Computed values

With r2SCAN meta-GGA, we obtain for an In atom (neighbours O at 2.16, 2.18, 2.26, 2.29 and 2.59 Å; nearest metal Zn at 2.86 Å; 1.78 Å from the defect) with the most spin in its sphere at an O vacancy with one H 2.4 Å away (charge 0; as H on metal; the missing O was bonded to 2 In and 1 Zn; the metals nearest to the vacant site are In at 1.8 Å, Zn at 1.8 Å, In at 2.4 Å, In at 3.1 Å and Zn at 3.7 Å) in amorphous ternary oxide containing indium and zinc in a mole ratio of 1 to 2 (remark: not checked against measurements; a learned potential made the glass; this method's Ga and In couplings were 30 to 70% too small in two measured radicals; the isotropic part lacks core polarization; this form is never the stable one in HSE06) a ¹¹⁵In isotropic hyperfine coupling constant of 2683 MHz, a smallest-magnitude principal value of the ¹¹⁵In hyperfine tensor of 2607 MHz, an intermediate-magnitude principal value of the ¹¹⁵In hyperfine tensor of 2611 MHz and an A_max(¹¹⁵In) (hyperfine principal value of largest magnitude) of 2832 MHz.
Calculations on the band of the O-H stretch of hydrogen-bonded OH bonded to Mo (one mode per cell) at the reacting site after the step O-MoO2Cl* + H2O → O-MoO2(OH)* + HCl (earlier: MoO2Cl2 binds at O-H and loses Cl as HCl) on amorphous InGaZnO4 with 6.9 OH per nm² (1.2 nm² cell) with DFT (PBEsol) (remark: not checked against measurements; one small patch, and a learned potential made the glass; the product may have lower forms) yield an absolute IR intensity A per cell (E-field perpendicular to the surface) of 62 km/mol.